second transition state in the aqueous cleavage of the Ge-Ge bond of GeF3-GeH3 (a cluster model of germanium) by water, 3 further explicit waters, in pure water, associative path; at this point: Ge-O forms by B3LYP-D4/C-PCM => Ge–Ge distance to the leaving group 2.442 Å, absolute value of the imaginary frequency 42 cm⁻¹, forming Ge–O bond distance 2.561 Å, forming bond–leaving group bond angle 81 °
intermediate in the aqueous cleavage of the Ge-Ge bond of GeH(SiH3)2-GeH3 (a cluster model of SiGe) by OH⁻, 3 further explicit waters, etchant at 1 mol/L, direct path with no adduct; at this point: with the bond broken and a new group on the center by B3LYP-D4/C-PCM => Ge–Ge distance to the leaving group 3.108 Å, new Ge–O bond length 1.932 Å, angle subtended at the central atom by the added group and the leaving group 175 °